DFT results

SiGe2N4(010) surface (P2_1/m, #11), slab thickness = 4.5 Å by PBE0@PBE => E_vac − E_CBM 4.70 eV
tin germanide SnGe (P6_3mc, #186), (10-10) surface plane, hydrogen-terminated film, 3.7 Å thick by r2SCAN => ionization potential (IP) 4.98 eV
6R-CaSi2 (R-3m), neutral Si vacancy (site 2 of 2), 24-atom cell by r2SCAN => average outward breathing displacement of the defect's nearest neighbours 0.072 Å, maximum host-atom displacement Δr_max 0.147 Å
CoSi2, (111) film, about 12 Å thick, with Cu for the outermost Si by PBE => electron work function 4.41 eV
MnFeNi2 intermetallic (I-4m2, #119), (100) surface plane, slab thickness = 7.0 Å by PBEsol (remark: not the ground state; doubtful) => density of states N(E) averaged over approximately E_F ± 0.2 eV 1.037 states/eV per atom
SnCSi (P3m1, #156), neutral Sn-on-Si antisite (3-fold site), simulation box of 24 atoms by PBEsol => computed energy gap between occupied and unoccupied states 0.000 eV
vanadium tin selenide VSnSe4 (P2/m, #10), ultrathin sheet, number of layers: 1 by LDA => magnetic moment 0.14 μB/atom
ZrTaCN(11-20) surface (R3m, #160), slab thickness = 6.4 Å by PBE => nearest-neighbor distance averaged over all atoms 2.111 Å, separation of the film's two opposite outermost atomic planes 4.823 Å, smallest interatomic separation 2.025 Å